Simulation summary

| formula | system | method | remark | energy of the substitutional S above the most stable state of S there [eV] | energy of the pair of substitutional S and a vacancy on Rh sites above the most stable state of S there [eV] | energy of the S interstitial or interstitialcy above the most stable state of S there [eV] |
|---|---|---|---|---|---|---|
| S diffusion along the Rh(111)/O-terminated α-quartz SiO2(0001) coincidence interface | 13:4 coincidence cell, rotation angle 13.9°, SiO2 strained by -1.5% and -1.5% | RPBE | the same calculation in r2SCAN missed its lab check; an idealized interface | 0.16 | 0.00 | 1.11 |